Computed values

Q: What does transition-state theory on HSE06-D3(BJ)//r2SCAN+rVV10 give for the reaction H* + H* → H2(g) (recombinative desorption) at the two atoms of one dimer (Si-H and Si-H) on otherwise clean Si(001)-2×1 with an in-plane strain of −1.5% (in-plane supercell area 2.29 nm²) (remark: r2SCAN+rVV10 missed its lab check on barriers)?
A: The base-10 logarithm of the barrier-crossing rate constant in s⁻¹ at 400 °C is -4.2, the base-10 logarithm of the barrier-crossing rate constant in s⁻¹ at 600 °C is -0.1, the base-10 logarithm of the barrier-crossing rate constant in s⁻¹ at 800 °C is 2.4 and the base-10 logarithm of the barrier-crossing rate constant in s⁻¹ at 1000 °C is 4.2.

Q: What does GGA-PBEsol give for the Cu solute atom at the (110) surface of wolfram (Im-3m) (surface: vicinal (5 4 -1), unreconstructed, step direction: [1-11], terrace width: 11.6 Å, coverage: 1 Cu per 8.2 Å of step, site: step-attached adatom)?
A: The vertical distance above the unrelaxed step edge is -0.30 Å, the lateral distance from the unrelaxed step edge (positive towards the lower terrace) is 2.40 Å and the minimum Cu-W distance is 2.46 Å.

Q: What does r2SCAN meta-GGA give for an O interstitial in ScAl (Pm-3m) (ground-state configuration, O adjacent to 2 Al and 4 Sc, for H2O reacting to give dissolved O and free H2) (remark: not checked against measurements)?
A: The solution energy E_sol excluding zero-point energy is -2.44 eV and the E_sol (with ZPE) is -2.67 eV.

Q: What does rev-vdW-DF2 give for CH3NCH2_ads on nickel (111)?
A: The zero-point energy change on adsorption (ΔZPE) is 0.02 eV, the Bader charge on the adsorbate (net) is -0.40 e, the work function change upon adsorption at one adsorbate per 0.85 nm² is -0.73 eV and the highest unscaled harmonic adsorbate frequency ω_max is 2975 cm-1.

Q: What does r2SCAN ΔSCF on r2SCAN+rVV10 geometries give for a C atom (bonded to 3 H and N; one of 2 alike) of intact adsorbed HNMe2 on clean (0001) surface of ruthenium (coverage 0.99 × 10¹⁴ cm⁻²) (remark: its lab check passed, but had no case like this)?
A: The C 1s core-electron binding energy (CEBE) from EF on a scale anchored to one measured line is 285.58 eV.

Q: What does GGA-PBEsol give for polar orthorhombic (Pca21) Hf0.5Zr0.5O2 with Sr on 3.12% of the cation sites and compensating vacancies on 1.56% of the O sites ((001) film at -1% biaxial strain, one quasi-random Zr16Hf15SrO63 cell, single domain, axis 1 the long one and 3 along the polarization as counted from fluorite) (remark: not checked against measurements)?
A: The elastic stiffness constant C44 is 85 GPa, the elastic stiffness constant C55 is 85 GPa and the elastic stiffness constant C66 is 121 GPa.

Q: What does transition-state theory on ωB97M-V//r2SCAN+rVV10 give for the reaction F* + SiMe3(NMe2) → NMe2* + SiMe3F (SiMe3(NMe2) = (dimethylamino)trimethylsilane) on a-Al2O3 (F coverage: 7.2 nm⁻²) (10 Pa gas pressure, 1.11 nm² cell) (remark: r2SCAN+rVV10 missed its lab check on sticking probabilities; one patch of a glass that a learned potential made; other bonds change too; the slab has a lower form)?
A: The log10 of the net rate per site in s⁻¹ at 150 °C, for this reaction in the absence of competing ones is -10.4, the log10 of the net rate per site in s⁻¹ at 250 °C, for this reaction in the absence of competing ones is -5.3, the log10 of the net rate per site in s⁻¹ at 350 °C, for this reaction in the absence of competing ones is -3.0 and the log10 of the net rate per site in s⁻¹ at 450 °C, for this reaction in the absence of competing ones is -2.8.

Task: estimate the transition-state theory on r2SCAN-D4//PBE0-D3(BJ) result for the gas-phase reaction Ta(NEt2)5 + H2O → Ta(NEt2)4(OH) + HNEt2 (remark: not checked against measurements; the reactants first form a complex; the barrier from the reactants' complex may be much higher).
Answer: log10(k′/s⁻¹), with k′ the pseudo-first-order rate constant at 100 Pa co-reactant and 200 °C 1.7, log10(k′/s⁻¹), with k′ the pseudo-first-order rate constant at 100 Pa co-reactant and 300 °C 1.6 and log10(k′/s⁻¹), with k′ the pseudo-first-order rate constant at 100 Pa co-reactant and 400 °C 1.6

Task: estimate the HSE06 hybrid DFT result for a missing silicon atom near the interface of pseudomorphic Si0.75Ge0.25 on Si(001) (4.8 Å into the Si from interface 1, at a site bonded to 4 Si) (remark: one site in one model; one charge is only metastable; this method missed its lab check).
Answer: trap energy ET − Ev in Si0.75Ge0.25 band-edge reference, vertical transition +1 → 0 0.06 eV, lattice relaxation energy following the vertical +1 → 0 transition 0.16 eV and mass-weighted distortion ΔQ (+1/0) 5.6 amu^½ Å

Task: estimate the HSE06 on r2SCAN geometries result for V_Ga at an (a+c)-type threading dislocation in gallium(III) nitride (P63mc) (1/3⟨11-23⟩ dislocation on (1-100), line parallel to [0001], energetically preferred core among those found, defect–defect distance along the line 10.4 Å) (remark: not checked against measurements; a neighbour fills the vacancy at the core or in the bulk).
Answer: lowest-formation-energy charge state in the dislocation core, EF at midgap 1 e, thermodynamically stable defect charge state in bulk, midgap Fermi level -1 e, ε(+1/-1) − E_VBM,bulk at the core 1.81 eV, charge transition level ε(+1/0) in the bulk, relative to the VBM 0.71 eV, charge transition level ε(0/-1) in the bulk, relative to the VBM 1.47 eV and charge transition level ε(-1/-2) in the bulk, relative to the VBM 1.78 eV

Task: estimate the rev-vdW-DF2 result for Mo cluster with 5 atoms on a free-standing MoS2 single layer containing V_S at one in 16 top S sites (most favorable adsorption geometry found, cluster unreacted with the surface) (remark: the same calculation in r2SCAN+rVV10 missed its lab check; each separated part has a vacancy of its own; rests on an intact structure that is metastable against reacting with the surface).
Answer: energy to remove one atom from the cluster as an isolated adatom 1.15 eV and reaction energy for dissociation into adsorbed fragments of 3 and 2 atoms 1.63 eV

Q: What does HSE06 (relaxed in HSE06) give for amorphous indium gallium zinc oxide (In:Ga:Zn = 1:3:6 in atomic ratio) with interstitial hydrogen (remark: a learned potential made the glass; not checked against measurements; leaves out levels buried in the valence band; some of its traps are shallow in r2SCAN, and may ionise in a larger cell)?
A: The standard deviation over sites of the filled Kohn-Sham defect level (charge -1, as a hydroxyl beside two trapped electrons) is 0.38 eV.

Q: What does HSE06 (partly with r2SCAN force constants) + T-matrix and Boltzmann transport give for Pt on C's site in 4H-SiC (P63mc) (4H polytype, quasi-cubic (k) C site, neutral, 1e20 defects/cm³, averaged over directions) (remark: the same calculation in r2SCAN missed its lab check; from a small supercell, whose images affect the defect strongly)?
A: The phonon thermal conductivity at 300 K with the defect's mass mismatch but unchanged force constants is 135 W/(m K) and the lattice thermal conductivity at 300 K with defect scattering from force-constant changes only is 233 W/(m K).

Task: estimate the r2SCAN+rVV10//rev-vdW-DF2 result for the reaction Al(CH3)3Cl* + TiCpCl2* → Ti(CH3)CpCl2* + Al(CH3)2Cl* on Al-terminated γ-TiAl(110) (remark: this method puts whole depositions too far uphill; the energy of spin polarization is rev-vdW-DF2's; the slab's lower magnetic state isn't used).
Answer: reaction energy relative to isolated adsorbed species, without coadsorbate interactions -0.01 eV

Q: What does ωB97M-V//r2SCAN+rVV10 give for the reaction HfCp(NMe2)3 → Hf(C5H5)(NMe2)2* + NMe2* (opening one of the surface's Si-O bonds; HfCp(NMe2)3 = (cyclopentadienyl)tris(dimethylamido)hafnium) on amorphous SiO2 with 4.1 Si-CH3 per nm² (1.45 nm² cell) (remark: r2SCAN+rVV10 missed its lab check on barriers; an unconfirmed saddle; may include the release of crowding strain; one patch of a glass that a learned potential made; the slab may have a lower form)?
A: The surface reaction barrier starting from the adsorbed state is 0.93 eV and the transition-state energy relative to the separated reactants is 0.08 eV.

Task: estimate the r2SCAN+rVV10 result for an O atom (bonded to C) of intact adsorbed CO on clean (111) surface of iridium (coverage 0.98 × 10¹⁴ cm⁻²).
Answer: d(O–C) 1.15 Å and perpendicular height above the outermost heavy atom of the adsorbate-free substrate 3.2 Å